First-principles data

crystal	space group	system	method	remark	result
Hf₃NbCN₃	Pmmm	constrained to the Hf₃ZrCN₃ lattice	HSEsol	-	calculated bandgap energy 0.0 eV
LaCuOSe	P4/nmm	-	DFT (r2SCAN)	-	formation energy -2.2 eV/atom
Cd₄HgSe₂Te₃	R3m	-	PBE0+SOC	-	calculated bandgap energy 1.0 eV
PbGe₅Si₂	P3m1	-	DFT (LDA)	-	DOS within ~0.2 eV of E_F 0.137 states/eV per atom
SO2Cl2	Fdd2	at 6 GPa	rVV10	-	wavenumber of the lowest-lying optical phonon at the Brillouin zone centre (negative if imaginary) -63.80 cm-1
HfRu₂P₂	I4/mmm	-	DFT (r2SCAN)	-	DOS within ~0.2 eV of E_F 0.324 states/eV per atom
FeRh4	I4/m	-	hybrid DFT (HSE06)	not the ground state	magnetic moment 1.0 Bohr magnetons per atom
Li₃VS₃Se	R3m	-	hybrid DFT (HSE06)	-	calculated bandgap energy 2.9 eV
MgCdHg₄Te₆	P3m1	-	DFT (r2SCAN)	-	lattice parameter a 4.640 Å; c-axis lattice parameter 22.64 Å; calculated density 6.707 g cm⁻³; mean distance to the closest neighbouring atom 2.833 Å; shortest Te–X distance (X in the first shell) 2.806 Å; maximum distance from Te to its first-shell neighbors 2.862 Å
Mg₂V₂O₇	C2/m	under biaxial strain of -0.5% in the (100) plane	DFT (r2SCAN)	-	wavenumber of the lowest-lying optical phonon at the Brillouin zone centre (negative if imaginary) 67.44 cm-1; mean clamped-ion dielectric constant 4.047; orientationally averaged refractive index in the long-wavelength limit 2.012
AlInSi2S6	Cm	+1.2% uniaxial strain along [100]	HSE06+D3(BJ)	-	wavenumber of the lowest-lying optical phonon at the Brillouin zone centre (negative if imaginary) 66.47 cm-1
In₂AlGaTe₄	Cm	-	PET-MAD-S 1.6 (machine-learned potential)	-	mean atomic volume 33 Å3/atom
CaPd₂SiAs	I4mm	-	PET-OMat-S (machine-learned potential)	-	formation energy -0.8 eV/atom
Fe2SiGe	P4/mmm	-	hybrid DFT (HSE06)	-	DOS within ~0.2 eV of E_F 0.087 states/eV per atom; G_H 71.95 GPa; Young's modulus E in the Hill approximation 197.5 GPa; elastic constant C11 352.6 GPa; elastic constant C12 279.4 GPa; elastic constant C13 139.7 GPa
SbS	P-3m1	-	rVV10	-	mean atomic volume 26 Å3/atom
rhombohedral BaTiO₃	-	+1.5% axial strain in the [11-20] direction	DFT (r2SCAN)	-	elastic strain energy 1.040 meV/atom; stress along the uniaxial loading direction (positive for tension) 2.158 GPa
BaAg2GaS4	I-42m	-	vdW-DF3-opt2	-	DOS within ~0.2 eV of E_F 0.381 states/eV per atom
ZrMo₂SiC₄	P3m1	under biaxial strain of -1% in the (10-10) plane	DFT (r2SCAN)	-	DOS within ~0.2 eV of E_F 0.321 states/eV per atom; elastic strain energy 2.354 meV/atom; ⟨σ_∥⟩ (tension positive) -2.873 GPa
CaP₂N₄	Cc	-	BEEF-vdW	-	formation energy -0.8 eV/atom
BaGa2S2Te2	Cccm	-	PET-MAD-S 1.6 (machine-learned potential)	-	G_H 15.37 GPa; Young's modulus E in the Hill approximation 39.01 GPa; largest normal-mode wavenumber at the simulation cell's Brillouin-zone center 354.8 cm-1; VRH Poisson's ratio 0.269; longitudinal sound velocity v_l (polycrystalline) 3.287 km s⁻¹; transverse acoustic velocity v_T in polycrystalline form 1.847 km s⁻¹
Hf2SiO	P63/mmc	+1.5% biaxial strain in the (0001) plane	PET-OMat-S (machine-learned potential)	-	mean atomic volume 15 Å3/atom
IrAl₃	P-3m1	-	optB88-vdW	-	DOS within ~0.2 eV of E_F 0.410 states/eV per atom
ordered LiCl₀.₅I₀.₅	I-42d	under biaxial strain of -3% in the (001) plane	DFT-PBEsol	-	calculated direct band gap 4.486 eV
BaSr₂NiO₄	C2/c	at 7.5 gigapascals	DFT (r2SCAN)	without LO-TO splitting	highest phonon wavenumber at q = 0 (without LO–TO splitting) 669 cm-1